First-principles data

Within DFT (r2SCAN), Nb2CrMo3 in R-3m is found to have an average DOS within approximately ±0.4 eV of the Fermi level of 1.023 states/eV per atom, a maximum phonon frequency at Γ (simulation cell) of 365.8 1/cm and a mixing enthalpy with respect to Fd-3m NbCr2 and Fd-3m NbMo2 of 17.82 meV/atom.
Within GAM, ScMnFe2Co2 in Imm2 is found to have an average DOS within approximately ±0.4 eV of the Fermi level of 0.678 states/eV per atom, a spin polarization around the Fermi energy of -54.94 %, a maximum site-projected spin moment of 3.767 μB and a mixing enthalpy with respect to F-43m ScMnFe4 and F-43m ScMnCo4 of -68.98 meV/atom.
Within hybrid DFT (HSE06), LuScIn4S8 in C2/m (-3% biaxial (010) strain at constant perpendicular cell length) is found to have an average DOS within approximately ±0.4 eV of the Fermi level of 0.322 states/eV per atom, an energy relative to the unstrained structure of 18.63 meV/atom and a mean in-plane stress (negative in compression) of -4.431 GPa.
Within HISS, Zr3CuAu2Ga3Sn3 in P-1 is found to have an average DOS within approximately ±0.4 eV of the Fermi level of 0.297 states/eV per atom.
La6InAgZn4 in I4/mmm (-1.2% uniaxial strain along [001]) was studied in hybrid DFT (HSE06), where its average DOS within approximately ±0.4 eV of the Fermi level equals 0.807 states/eV per atom.
VWMo2Si8 in Pmmm was studied in hybrid DFT (HSE06), where its average DOS within approximately ±0.4 eV of the Fermi level equals 0.211 states/eV per atom.
Sc2NO in C2/m was studied in GAM, where its average DOS within approximately ±0.4 eV of the Fermi level equals 0.293 states/eV per atom.
Within DFT-PBEsol, gamma-MoC is found to have an average DOS within approximately ±0.4 eV of the Fermi level of 0.229 states/eV per atom, a Voigt–Reuss–Hill shear modulus of 259.0 GPa, a Hill-averaged Young's modulus of 630.9 GPa, an elastic stiffness coefficient c11 of 658.7 GPa, an elastic stiffness coefficient c12 of 222.9 GPa and an elastic stiffness coefficient c13 of 177.5 GPa.